First-principles data

HfNbFe3Rh (R3m) by r²SCAN → volume 14.6 Å³ per atom
ScHfCr3As5 (R3m) by r²SCAN → volume 18.1 Å³ per atom
Mg7NiMn6O14 (R-3) by HSE06 → volume 9.9 Å³ per atom
Ba2GaO3 (P-1) by r²SCAN → volume 20.5 Å³ per atom
Ga5Ge3 (P-1) by r²SCAN → volume 20.8 Å³ per atom
Be2TiO4 (C2/c) by r²SCAN → volume 8.4 Å³ per atom
Bi3InSe6 (P3m1) by r²SCAN+rVV10 → volume 29.2 Å³ per atom
double perovskite Cs2BiCuCl6 by HSEsol → volume 28.1 Å³ per atom
TlCuFe2Se2S2 (Pm) by r²SCAN → volume 25.0 Å³ per atom
Al3NbO6 (C2/m) by r²SCAN → volume 10.2 Å³ per atom
MgZrAs2Se6 (R3) by r²SCAN+rVV10 → volume 25.0 Å³ per atom
Al2ZrS5 (C2/c) by r²SCAN+rVV10 → volume 20.3 Å³ per atom
HoIr3B (Pm-3m) by r²SCAN → volume 14.7 Å³ per atom
MgAl2Se4 (Pnma) by r²SCAN+rVV10 → volume 22.3 Å³ per atom
Ca3CSe (C2/m), NSP calculation by r²SCAN → volume 28.6 Å³ per atom
Fe3MoO6 (R-3) by r²SCAN+U → volume 11.2 Å³ per atom
FrNdHgPoTe2 (Cmcm) by r²SCAN+rVV10 → volume 39.8 Å³ per atom
Ba4SnC3 (C2/m) by r²SCAN → volume 32.5 Å³ per atom
Pd3Si (I4/mcm) by r²SCAN → volume 14.3 Å³ per atom
Nb2B (I4/mcm) by r²SCAN → volume 13.7 Å³ per atom
Bi3MnFe3ThO12 (R3) by r²SCAN → volume 12.6 Å³ per atom
Bi2ZrSnS6 (Pmn21) by r²SCAN+rVV10 → volume 25.4 Å³ per atom
K3Mg3Co5Ir4O24 (P312) by r²SCAN+rVV10 → volume 14.3 Å³ per atom
BaAgZnO3 (Pmm2) by r²SCAN → volume 14.8 Å³ per atom